wurtzite AlN with Zn on 6.25% of the cation sites and Mo on 2.08% of the cation sites, stress-free, one quasi-random Al44Zn3MoN48 cell, uniform polarization reversal through the layered hexagonal structure | LDA (remark: the same calculation in r2SCAN+rVV10 missed its lab check; real films switch at far lower fields) | intrinsic coercive field from max. dE/dP along the path, forward switching 24.4 MV/cm | intrinsic coercive field from the maximum slope of the switching path, backward 25.2 MV/cm
(Ca, Hf)-codoped w-GaN with Ca on 16.7% and Hf on 16.7% of cation sites, stress-free, one Ga<sub>32</sub>Ca<sub>8</sub>Hf<sub>8</sub>N<sub>48</sub> SQS, homogeneous ferroelectric reversal along the path through the layered-hexagonal nonpolar reference | r2SCAN+rVV10 (remark: this method missed its lab check; real films switch at far lower fields) | intrinsic coercive field from max. dE/dP along the path, forward switching 22.2 MV/cm | intrinsic coercive field from the maximum slope of the switching path, backward 22.5 MV/cm
noncentrosymmetric orthorhombic Pca2₁ polymorph of HfO<sub>2</sub>, 0% biaxially strained (111) film, homogeneous polarization reversal by polar/spacer layer interchange | LDA (remark: the same calculation in r2SCAN+rVV10 missed its lab check; another path to the same state is lower; real films switch at far lower fields) | intrinsic coercive field from max. dE/dP along the path, forward switching 19.6 MV/cm | intrinsic coercive field from the maximum slope of the switching path, backward 19.6 MV/cm
(Mg, Mo)-codoped w-AlN with Mg on 12.5% and Mo on 4.17% of cation sites, stress-free, one Al<sub>40</sub>Mg<sub>6</sub>Mo<sub>2</sub>N<sub>48</sub> SQS, homogeneous ferroelectric reversal along the path through the layered-hexagonal nonpolar reference | PBEsol (remark: the same calculation in r2SCAN+rVV10 missed its lab check; real films switch at far lower fields) | intrinsic coercive field from max. dE/dP along the path, forward switching 16.7 MV/cm | intrinsic coercive field from the maximum slope of the switching path, backward 17.2 MV/cm
(Zn, Nb)-codoped w-GaN with Zn on 8.33% and Nb on 4.17% of cation sites, stress-free, one Ga<sub>42</sub>Zn<sub>4</sub>Nb<sub>2</sub>N<sub>48</sub> SQS, homogeneous ferroelectric reversal along the path through the layered-hexagonal nonpolar reference | r2SCAN+rVV10 (remark: this method missed its lab check; real films switch at far lower fields) | intrinsic coercive field from max. dE/dP along the path, forward switching 33.5 MV/cm | intrinsic coercive field from the maximum slope of the switching path, backward 34.4 MV/cm
polar Pca2₁ HfO<sub>2</sub> containing Ba on 3.12% of cation sites together with compensating O-site vacancies on 1.56% of O sites, +2% biaxially strained (111) film, disorder represented by a single Hf<sub>31</sub>BaO<sub>63</sub> SQS, concerted polarization flip, polar and spacer layers exchanging roles | r2SCAN+rVV10 (remark: this method missed its lab check; real films switch at far lower fields) | intrinsic coercive field from max. dE/dP along the path, forward switching 12.7 MV/cm | intrinsic coercive field from the maximum slope of the switching path, backward 12.0 MV/cm
polar Pca2₁ ZrO<sub>2</sub> containing Gd on 6.25% of cation sites together with compensating O-site vacancies on 1.56% of O sites, Zr<sub>30</sub>Gd<sub>2</sub>O<sub>63</sub> SQS (one configuration), (001) film strained biaxially by +2%, collective polarization reversal, anions crossing the cation planes, Pbcm-mediated | LDA (remark: the same calculation in r2SCAN+rVV10 missed its lab check; real films switch at far lower fields) | intrinsic coercive field from max. dE/dP along the path, forward switching 15.4 MV/cm | intrinsic coercive field from the maximum slope of the switching path, backward 13.9 MV/cm
wurtzite Ga<sub>0.75</sub>Sc<sub>0.25</sub>N alloyed with B at 2.08% of the cation sites, stress-free, one Ga<sub>35</sub>Sc<sub>12</sub>BN<sub>48</sub> SQS, homogeneous ferroelectric reversal along the path through the layered-hexagonal nonpolar reference | r2SCAN (remark: the same calculation in r2SCAN+rVV10 missed its lab check; real films switch at far lower fields) | intrinsic coercive field from max. dE/dP along the path, forward switching 25.1 MV/cm | intrinsic coercive field from the maximum slope of the switching path, backward 24.9 MV/cm
Gd,Ti-codoped polar orthorhombic (Pca2_1) Hf<sub>0.5</sub>Zr<sub>0.5</sub>O<sub>2</sub> with Gd on 6.25% and Ti on 3.12% of the cation sites and compensating vacancies on 1.56% of the O sites, σ = 0, Zr<sub>15</sub>Hf<sub>14</sub>Gd<sub>2</sub>TiO<sub>63</sub> SQS (one configuration), homogeneous P reversal through Pbcm, O anions traversing the metal planes | PBEsol (remark: the same calculation in r2SCAN+rVV10 missed its lab check; real films switch at far lower fields) | intrinsic coercive field from max. dE/dP along the path, forward switching 15.5 MV/cm | intrinsic coercive field from the maximum slope of the switching path, backward 18.4 MV/cm
polar orthorhombic (Pca21) HfO2 with Sc on 12.5% of the cation sites and compensating vacancies on 3.12% of the O sites, stress-free, one quasi-random Hf28Sc4O62 cell, uniform polarization reversal with the polar and spacer layers swapping roles | r2SCAN+rVV10 (remark: this method missed its lab check; real films switch at far lower fields) | intrinsic coercive field from max. dE/dP along the path, forward switching 11.8 MV/cm | intrinsic coercive field from the maximum slope of the switching path, backward 12.4 MV/cm
polar Pca2₁ Hf<sub>0.5</sub>Zr<sub>0.5</sub>O<sub>2</sub> containing Gd on 6.25% of cation sites together with compensating O-site vacancies on 1.56% of O sites, Hf<sub>15</sub>Zr<sub>15</sub>Gd<sub>2</sub>O<sub>63</sub> SQS (one configuration), (111) film strained biaxially by +3%, collective polarization reversal, anions crossing the cation planes, Pbcm-mediated | LDA (remark: the same calculation in r2SCAN+rVV10 missed its lab check; real films switch at far lower fields) | intrinsic coercive field from max. dE/dP along the path, forward switching 20.4 MV/cm | intrinsic coercive field from the maximum slope of the switching path, backward 19.1 MV/cm
polar orthorhombic (Pca21) ZrO2 with Gd on 6.25% of the cation sites and F on 3.12% of the anion sites, stress-free, one quasi-random Zr30Gd2O62F2 cell, uniform polarization reversal with the polar and spacer layers swapping roles | r2SCAN+rVV10 (remark: this method missed its lab check; real films switch at far lower fields) | intrinsic coercive field from max. dE/dP along the path, forward switching 9.0 MV/cm | intrinsic coercive field from the maximum slope of the switching path, backward 5.5 MV/cm
polar Pca2₁ Hf<sub>0.5</sub>Zr<sub>0.5</sub>O<sub>2</sub> containing Ca on 3.12% of cation sites together with compensating O-site vacancies on 1.56% of O sites, Zr<sub>16</sub>Hf<sub>15</sub>CaO<sub>63</sub> SQS (one configuration), (111) film strained biaxially by -1%, collective polarization reversal, anions crossing the cation planes, Pbcm-mediated | LDA (remark: the same calculation in r2SCAN+rVV10 missed its lab check; real films switch at far lower fields) | intrinsic coercive field from max. dE/dP along the path, forward switching 16.9 MV/cm | intrinsic coercive field from the maximum slope of the switching path, backward 17.3 MV/cm
polar orthorhombic (Pca21) ZrO2 with Y on 6.25% of the cation sites and compensating vacancies on 1.56% of the O sites, (111) film at +1% biaxial strain, one quasi-random Zr30Y2O63 cell, uniform polarization reversal through the tetragonal structure | PBEsol (remark: the same calculation in r2SCAN+rVV10 missed its lab check; real films switch at far lower fields) | intrinsic coercive field from max. dE/dP along the path, forward switching 6.7 MV/cm | intrinsic coercive field from the maximum slope of the switching path, backward 5.4 MV/cm
polar orthorhombic (Pca21) HfO2 with Zr on 25% of the cation sites, stress-free, one quasi-random Hf24Zr8O64 cell, uniform polarization reversal with oxygen crossing the cation planes, through Pbcm | PBEsol (remark: the same calculation in r2SCAN+rVV10 missed its lab check; real films switch at far lower fields) | intrinsic coercive field from max. dE/dP along the path, forward switching 17.0 MV/cm | intrinsic coercive field from the maximum slope of the switching path, backward 17.0 MV/cm
polar orthorhombic (Pca21) ZrO2 with Mg on 3.12% of the cation sites and compensating vacancies on 1.56% of the O sites, (001) film at -3% biaxial strain, one quasi-random Zr31MgO63 cell, uniform polarization reversal with the polar and spacer layers swapping roles | r2SCAN (remark: the same calculation in r2SCAN+rVV10 missed its lab check; real films switch at far lower fields) | intrinsic coercive field from max. dE/dP along the path, forward switching 9.6 MV/cm | intrinsic coercive field from the maximum slope of the switching path, backward 7.4 MV/cm